Computed values

We ran DFT-r2SCAN on PdBa2O2F2 (I4/mmm, tetragonal) (remark: the magnetic order is undecided) and found that its maximum local magnetic moment is 0.09 Bohr magnetons, its net magnetization is 0.02 T and its magnitude of the spin polarisation P at the Fermi energy is 43 %.

We ran DFT-r2SCAN on AlCu4Si (Amm2, orthorhombic) and found that its V/N is 12 Å3/atom.

We ran r²SCAN+rVV10 on Co2Ge3Te3 (R-3, rhombohedral) and found that its shear elastic modulus is 70 GPa and its tensile modulus is 169 GPa.

We ran DFT-r2SCAN on CrSi2O5 (Pnma) and found that its V/N is 17 Å3/atom.

We ran DFT-r2SCAN on MgZn7Pd2O10 (Pmm2) and found that its shear elastic modulus is 38 GPa and its tensile modulus is 105 GPa.

We ran DFT-r2SCAN on ordered AgZnGe0.5Si0.5Te3 (P1, triclinic) and found that its theoretical density is 5.62 g/cc, its energy above the lowest-energy combination of other phases is 88 meV/atom and its cohesive energy Ec is 2.75 eV per atom.

We ran HSE06, of the electrons alone, at long wavelengths on Nb3TiHf2O9N3 (P2_1, monoclinic) and found that its optical index n is 2.509 and its birefringence is 0.147.

When Ti4AuAgCa2O12 (P4_2/nmc, tetragonal) is calculated with Meep, on r²SCAN with the gap of HSE06, the efficiency of one zone of a flat lens at a wavelength of 633 nm is 49 %.

In the lab, SrF2 (Fm-3m) shows a shear modulus of 34.6 GPa (300 K, Hill average of single-crystal elastic constants) and a Young's modulus of 88 GPa (298 K). When cubic strontium fluoride (Fm-3m, cubic) is calculated with r²SCAN+rVV10, the shear elastic modulus is 36 GPa and the tensile modulus is 94 GPa.

When GaV3B8 (P6/mmm, hexagonal) is calculated with DFT-r2SCAN, the magnetization M is 0.0 μB per atom.

When tetragonal thallium indium diselenide is calculated with DFT-r2SCAN, the high-frequency dielectric constant ε∞ (r2SCAN) is 8.43.

When RhInTeO6 (P4_2nm, tetragonal) (temperature: 300) is calculated with DFT-r2SCAN, the r2SCAN BTE lattice thermal conductivity along c at 300 K is 18.35 W/(m K).